Simulation summary

Formula	Space group	System	Theory	Remark	Result
BaTeSe2	C2/c	(001) surface, 3.6 Å film	PBEsol	-	average nearest-neighbor distance ⟨d$_{NN}$⟩ 2.713 Å; extent of the slab's atomic coordinates along the surface normal 2.628 Å; shortest interatomic distance 2.545 Å
SnHg3Se4	Pmn21	(110) surface, 11.4 Å film	HSE06	-	average nearest-neighbor distance ⟨d$_{NN}$⟩ 2.621 Å; extent of the slab's atomic coordinates along the surface normal 11.05 Å; shortest interatomic distance 2.562 Å
BiIrTh	-	(110) film, roughly 7 Å in thickness, outermost Th sites occupied by Sc	PBEsol	-	average nearest-neighbor distance ⟨d$_{NN}$⟩ 2.706 Å; vertical height h between the lowest and highest atoms 4.958 Å; minimum distance d$_{min}$ from a substitution site to any atom in the rest of the slab 2.653 Å
HfIr$_{2}$Mn	No. 225	(110) slab, film 6.7 angstroms in thickness	r2SCAN	-	average nearest-neighbor distance ⟨d$_{NN}$⟩ 2.667 Å; extent of the slab's atomic coordinates along the surface normal 4.821 Å; shortest interatomic distance 2.612 Å
Ti5Co6Zn	Immm	(001) surface, 6.2 Å film	PBEsol	-	average nearest-neighbor distance ⟨d$_{NN}$⟩ 2.427 Å; extent of the slab's atomic coordinates along the surface normal 4.371 Å; shortest interatomic distance 2.357 Å
CrB-type VB	Cmcm	(100) surface, 9.0 Å film	r2SCAN	-	average nearest-neighbor distance ⟨d$_{NN}$⟩ 1.965 Å; extent of the slab's atomic coordinates along the surface normal 7.438 Å; shortest interatomic distance 1.714 Å
NiPSe3	C2/m	sheet, 2 layers	r2SCAN+rVV10	not the ground state	average nearest-neighbor distance ⟨d$_{NN}$⟩ 2.272 Å; vertical height h between the lowest and highest atoms 9.817 Å; mean interlayer d-spacing 6.622 Å
Mo$_{5}$W$_{4}$Zr	No. 123	(110) slab, film 8.9 angstroms in thickness	r2SCAN	-	average nearest-neighbor distance ⟨d$_{NN}$⟩ 2.661 Å; extent of the slab's atomic coordinates along the surface normal 7.053 Å; shortest interatomic distance 2.612 Å
Au$_{2}$Se$_{4}$SiSr	No. 23	(010) slab, film 11.6 angstroms in thickness	HSE06	-	average nearest-neighbor distance ⟨d$_{NN}$⟩ 2.437 Å; extent of the slab's atomic coordinates along the surface normal 10.74 Å; shortest interatomic distance 2.293 Å
CrAs2	Cmc21	(100) surface, 9.1 Å film	r2SCAN	-	average nearest-neighbor distance ⟨d$_{NN}$⟩ 2.444 Å; extent of the slab's atomic coordinates along the surface normal 8.404 Å; shortest interatomic distance 2.423 Å
IrNdSi$_{3}$	No. 107	(100) slab, film 8.4 angstroms in thickness	PBEsol	-	average nearest-neighbor distance ⟨d$_{NN}$⟩ 2.485 Å; extent of the slab's atomic coordinates along the surface normal 6.357 Å; shortest interatomic distance 2.298 Å
Ti3Ni3Ge2Si	P-62m	(10-10) surface, 16.0 Å film	r2SCAN	-	average nearest-neighbor distance ⟨d$_{NN}$⟩ 2.430 Å; extent of the slab's atomic coordinates along the surface normal 14.79 Å; shortest interatomic distance 2.328 Å
Al$_{2}$MnO$_{8}$W	No. 65	(010) slab, film 9.7 angstroms in thickness	r2SCAN	-	average nearest-neighbor distance ⟨d$_{NN}$⟩ 1.856 Å; extent of the slab's atomic coordinates along the surface normal 8.963 Å; shortest interatomic distance 1.795 Å
ordered Hf$_{0.5}$Ti$_{0.5}$N	No. 141	(001) slab, film 8.7 angstroms in thickness	r2SCAN	-	average nearest-neighbor distance ⟨d$_{NN}$⟩ 2.109 Å; extent of the slab's atomic coordinates along the surface normal 6.703 Å; shortest interatomic distance 1.981 Å
Ag$_{2}$AlCuSc$_{4}$	No. 166	(11-20) slab, film 9.5 angstroms in thickness	r2SCAN	-	average nearest-neighbor distance ⟨d$_{NN}$⟩ 2.768 Å; extent of the slab's atomic coordinates along the surface normal 7.528 Å; shortest interatomic distance 2.671 Å
Co$_{5}$GaMn$_{6}$	No. 65	(010) slab, film 12.0 angstroms in thickness	r2SCAN	-	average nearest-neighbor distance ⟨d$_{NN}$⟩ 2.484 Å; extent of the slab's atomic coordinates along the surface normal 10.32 Å; shortest interatomic distance 2.456 Å
anticotunnite Li$_{2}$O	-	(010) slab, film 9.3 angstroms in thickness	HSE06	-	average nearest-neighbor distance ⟨d$_{NN}$⟩ 1.875 Å; extent of the slab's atomic coordinates along the surface normal 8.467 Å; shortest interatomic distance 1.803 Å
Ni6SnSe2	I4mm	(100) surface, 3.6 Å film	r2SCAN	-	average nearest-neighbor distance ⟨d$_{NN}$⟩ 2.346 Å; extent of the slab's atomic coordinates along the surface normal 2.858 Å; shortest interatomic distance 2.301 Å
ordered In$_{0.6}$Ga$_{0.4}$P$_{0.2}$Sb$_{0.8}$	No. 44	(100) slab, film 4.4 angstroms in thickness	r2SCAN	-	average nearest-neighbor distance ⟨d$_{NN}$⟩ 2.613 Å; extent of the slab's atomic coordinates along the surface normal 3.461 Å; shortest interatomic distance 2.279 Å
Ga$_{3}$Hf$_{3}$NiRh$_{2}$	No. 189	(10-10) slab, film 12.3 angstroms in thickness	r2SCAN	-	average nearest-neighbor distance ⟨d$_{NN}$⟩ 2.584 Å; extent of the slab's atomic coordinates along the surface normal 10.54 Å; shortest interatomic distance 2.465 Å
Se$_{4}$SnZr	No. 31	sheet, 2 ML	r2SCAN+D3(BJ)	-	average nearest-neighbor distance ⟨d$_{NN}$⟩ 2.688 Å; vertical height h between the lowest and highest atoms 9.431 Å; mean interlayer d-spacing 6.272 Å
Au$_{2}$Ba$_{3}$Ge$_{4}$	No. 12	(001) slab, film 9.0 angstroms in thickness	r2SCAN	-	average nearest-neighbor distance ⟨d$_{NN}$⟩ 2.841 Å; extent of the slab's atomic coordinates along the surface normal 6.711 Å; shortest interatomic distance 2.520 Å
GeI$_{2}$La$_{2}$	No. 166	sheet, 1-layer-thick film	rev-vdW-DF2	-	average nearest-neighbor distance ⟨d$_{NN}$⟩ 3.161 Å; vertical height h between the lowest and highest atoms 7.479 Å; a 4.454 Å
Mg$_{2}$SrZn$_{2}$	No. 139	(100) slab, film 11.0 angstroms in thickness	r2SCAN	-	average nearest-neighbor distance ⟨d$_{NN}$⟩ 2.785 Å; extent of the slab's atomic coordinates along the surface normal 8.684 Å; shortest interatomic distance 2.487 Å